Simulation summary

Task: estimate the r2SCAN meta-GGA result for diffusion of Cu within the plane of the Σ3 (112)/[1-10] symmetric tilt GB of FCC Rh (remark: this method missed its lab check).
Answer: migration energy of the substitutional copper–rhodium vacancy complex along [1-10] 0.93 eV, migration energy of the substitutional copper–rhodium vacancy complex along [11-1] 1.00 eV, E_m(Cu_i) along [1-10], interstitial or interstitialcy 0.90 eV and E_m(Cu_i) along [11-1], interstitial or interstitialcy 1.53 eV